According to r2SCAN+rVV10, hexafluorobutadiene adsorbed on fluorinated rutile SnO2(110), with 4.7 terminal F and 4.7 bridging F per nm² (coverage 0.78 per nm², intact) (remark: the gap nearly closes, so it's sensitive to the cell and method) has a nonlocal dispersion term of the adsorption energy of -0.32 eV.